{"compound": "orthorhombic LaTiO3", "space_group": "Pnma", "method": "r2SCAN+rVV10", "mass per unit volume [g/cm^3]": 6.33, "signed distance to the hull of all other phases (positive above) [meV per atom]": -26, "energy of cohesion [eV atom⁻¹]": 7.13, "N(EF) [per eV per atom]": 0.13}
{"compound": "Al24Sr16AsO48Se3", "space_group": "F-43m, cubic", "method": "r²SCAN", "mass per unit volume [g/cm^3]": 3.20, "signed distance to the hull of all other phases (positive above) [meV per atom]": 15, "energy of cohesion [eV atom⁻¹]": 6.05, "N(EF) [per eV per atom]": 0.17}
{"compound": "CuCdAlTe3", "space_group": "I-42d", "method": "r2SCAN+rVV10", "mass per unit volume [g/cm^3]": 5.52, "signed distance to the hull of all other phases (positive above) [meV per atom]": 13, "energy of cohesion [eV atom⁻¹]": 3.21}
{"compound": "tetragonal HfSrO3", "method": "r2SCAN+rVV10", "mass per unit volume [g/cm^3]": 7.69, "signed distance to the hull of all other phases (positive above) [meV per atom]": 7, "energy of cohesion [eV atom⁻¹]": 7.14, "experimental value": "HfSrO3 (orthorhombic perovskite, Pnma): density = 7.6 g/cm³"}
{"compound": "DySbTe2Se", "space_group": "R3m, rhombohedral", "method": "r2SCAN+rVV10", "mass per unit volume [g/cm^3]": 6.55, "signed distance to the hull of all other phases (positive above) [meV per atom]": 37}
{"compound": "BaSr3O4", "space_group": "Pm-3m", "method": "r²SCAN", "mass per unit volume [g/cm^3]": 5.26, "signed distance to the hull of all other phases (positive above) [meV per atom]": 43, "energy of cohesion [eV atom⁻¹]": 5.23}
{"compound": "intermetallic FeCo7", "space_group": "Im-3m, cubic", "method": "PBEsol", "mass per unit volume [g/cm^3]": 9.12, "signed distance to the hull of all other phases (positive above) [meV per atom]": 88, "N(EF) [per eV per atom]": 1.45}
{"compound": "Zr6O2N", "space_group": "P-31m", "method": "r²SCAN", "mass per unit volume [g/cm^3]": 6.76, "signed distance to the hull of all other phases (positive above) [meV per atom]": 55, "energy of cohesion [eV atom⁻¹]": 6.69, "N(EF) [per eV per atom]": 0.32}
{"compound": "zirconium titanium gallium carbide Zr2TiGaC2", "space_group": "P6_3/mmc, hexagonal", "method": "r²SCAN", "mass per unit volume [g/cm^3]": 6.12, "signed distance to the hull of all other phases (positive above) [meV per atom]": 60, "energy of cohesion [eV atom⁻¹]": 6.55, "N(EF) [per eV per atom]": 0.28}
{"compound": "ordered Hf0.25Zr0.75O2", "space_group": "P-1, triclinic", "method": "r2SCAN+rVV10", "mass per unit volume [g/cm^3]": 6.91, "signed distance to the hull of all other phases (positive above) [meV per atom]": 0, "energy of cohesion [eV atom⁻¹]": 7.77}
{"compound": "Hf2Al4C5", "space_group": "P63mc", "method": "r²SCAN", "mass per unit volume [g/cm^3]": 6.71, "signed distance to the hull of all other phases (positive above) [meV per atom]": 24, "energy of cohesion [eV atom⁻¹]": 6.45, "N(EF) [per eV per atom]": 0.15}
{"compound": "Mg3BeCr8F48", "space_group": "P-1", "method": "r2SCAN+U+rVV10", "mass per unit volume [g/cm^3]": 3.39, "signed distance to the hull of all other phases (positive above) [meV per atom]": 19}
{"compound": "bismuth manganese scandium oxide Bi4Mn3ScO12", "space_group": "C2, monoclinic", "method": "r²SCAN", "mass per unit volume [g/cm^3]": 8.09, "signed distance to the hull of all other phases (positive above) [meV per atom]": 41, "energy of cohesion [eV atom⁻¹]": 4.73}
{"compound": "strontium bismuth oxide Sr3Bi2O", "space_group": "Cmcm, orthorhombic", "method": "r2SCAN+rVV10", "mass per unit volume [g/cm^3]": 6.31, "signed distance to the hull of all other phases (positive above) [meV per atom]": 40, "energy of cohesion [eV atom⁻¹]": 3.95, "N(EF) [per eV per atom]": 0.15}
{"compound": "CoCaOS", "space_group": "P6_3mc, hexagonal", "method": "r2SCAN+rVV10", "mass per unit volume [g/cm^3]": 3.72, "signed distance to the hull of all other phases (positive above) [meV per atom]": 2, "energy of cohesion [eV atom⁻¹]": 5.17}
{"compound": "Ra3Sb4", "space_group": "Fdd2", "method": "r2SCAN+rVV10", "mass per unit volume [g/cm^3]": 6.47, "signed distance to the hull of all other phases (positive above) [meV per atom]": -31, "energy of cohesion [eV atom⁻¹]": 3.29}
{"compound": "Ni15FeSi8O32", "space_group": "C2/m", "method": "r2SCAN+U", "mass per unit volume [g/cm^3]": 5.29, "signed distance to the hull of all other phases (positive above) [meV per atom]": 3}
{"compound": "magnesium manganese oxide Mg2Mn3O8", "space_group": "C2/m, monoclinic", "method": "r²SCAN", "mass per unit volume [g/cm^3]": 4.34, "signed distance to the hull of all other phases (positive above) [meV per atom]": -3, "energy of cohesion [eV atom⁻¹]": 5.11}
{"compound": "BaHCl3", "space_group": "P2_1/c, monoclinic", "method": "r2SCAN+rVV10", "mass per unit volume [g/cm^3]": 3.20, "signed distance to the hull of all other phases (positive above) [meV per atom]": 41, "energy of cohesion [eV atom⁻¹]": 3.73}
{"compound": "platinum gold sulfide Pt31AuS32", "space_group": "Immm, orthorhombic", "method": "r²SCAN", "mass per unit volume [g/cm^3]": 10.05, "signed distance to the hull of all other phases (positive above) [meV per atom]": 8, "energy of cohesion [eV atom⁻¹]": 4.81, "N(EF) [per eV per atom]": 0.00}
{"compound": "intermetallic ZnSnBi2", "space_group": "I-42d, tetragonal", "method": "r²SCAN", "mass per unit volume [g/cm^3]": 7.20, "signed distance to the hull of all other phases (positive above) [meV per atom]": 45, "energy of cohesion [eV atom⁻¹]": 2.26, "N(EF) [per eV per atom]": 0.05}
{"compound": "barium strontium boride Ba2SrB18", "space_group": "P4/mmm, tetragonal", "method": "r²SCAN", "mass per unit volume [g/cm^3]": 4.04, "signed distance to the hull of all other phases (positive above) [meV per atom]": 2, "energy of cohesion [eV atom⁻¹]": 6.10, "N(EF) [per eV per atom]": 0.01}
{"compound": "bismuth tantalum oxide BiTaO4", "space_group": "P-1, triclinic", "method": "r²SCAN", "mass per unit volume [g/cm^3]": 9.22, "signed distance to the hull of all other phases (positive above) [meV per atom]": 9, "energy of cohesion [eV atom⁻¹]": 6.02, "experimental value": "BiTaO4 (phase not stated): density = 9.149 g/cm³ (from XRD lattice parameters)"}
{"compound": "strontium calcium palladium antimonide Sr4CaPd2Sb", "space_group": "I4/mcm, tetragonal", "system": "spin polarisation off", "method": "r²SCAN", "mass per unit volume [g/cm^3]": 4.64, "energy of cohesion [eV atom⁻¹]": 3.22, "N(EF) [per eV per atom]": 0.72}